Calculated properties

- monoclinic Bi₃Au₃Te₅Se (Cm): r2SCAN meta-GGA (remark: doubtful: the cells may differ in a second way, such as a distortion that only some of them made, so their differences needn't come from the stated change) ρ_calc 8.595 g/cm3
- orthorhombic SnSSe (I2₁2₁2₁): r2SCAN meta-GGA atomic volume 30.7 Å3/atom
- Ca2Zr2N5 (P4/mmm): SG4 atomic volume 15.0 Å3/atom
- orthorhombic NbTiSb (Pnma): GGA-PBEsol (remark: without LO-TO splitting) highest phonon wavenumber at q = 0 (without LO–TO splitting) 278 1/cm
- rhombohedral ordered AsGaS₁.₅Te₁.₅ (R3m), under biaxial strain of -1% in the (0001) plane: r²SCAN+rVV10 (remark: doubtful: the average over energy may be far from the value at the Fermi level itself, and can even change the other way) mean density of states in a window of roughly ±0.2 eV centred on E_F 0.152 states/eV per atom
- AsS (P63/mmc): SCAN+rVV10 mean density of states in a window of roughly ±0.2 eV centred on E_F 0.439 states/eV per atom, average Fermi velocity 9.364 10⁵ m/s, energy relative to the C2/c phase 453.0 meV per atom
- tetragonal NiRhPrGeSb (P4/nmm), in the PrRhNiSnSb lattice: GGA-PBEsol reflectance at 589 nm 50.29 %, index of refraction n for 589 nm light 2.720, optical constant k at λ = 589 nm 2.837, index of refraction n for 193 nm light 1.733, optical constant k at λ = 193 nm 2.215
- orthorhombic LuLaO₃ (Imma): GGA-PBEsol polycrystalline transverse sound velocity 2.834 km s⁻¹, Debye temperature from elastic constants 386.3 K
- triclinic PbHgCu₂S₃Se (P1), P1 atomic arrangement with 50% mixed pairs: GGA-PBEsol atomic volume 22.4 Å3/atom
- Pt5Cu (P4/mmm): GGA-PBEsol atomic volume 14.4 Å3/atom
- monoclinic VMoS₃Se (Pm): PBEsol+DMFT theoretical band-gap energy 0.00 eV
- monoclinic TeSe₂ (C2): r²SCAN+D3(BJ) atomic volume 29.0 Å3/atom
- hexagonal IrSb (P6₃mc): PET-MAD-S 1.6 (machine-learned potential) (remark: without LO-TO splitting) highest phonon wavenumber at q = 0 (without LO–TO splitting) 224 1/cm
- orthorhombic Mo₂C (Pnma): OFR2 mean density of states in a window of roughly ±0.4 eV centred on E_F 0.524 states/eV per atom
- cubic ordered ZrAuAl₀.₂₅Ga₀.₇₅ (P-43m), uniaxial strain ε = +1% along [001]: r²SCAN+SOC atomic volume 20.5 Å3/atom
- YNi4B (P6/mmm), at 7.5 GPa: GGA-PBEsol mean density of states in a window of roughly ±0.4 eV centred on E_F 0.550 states/eV per atom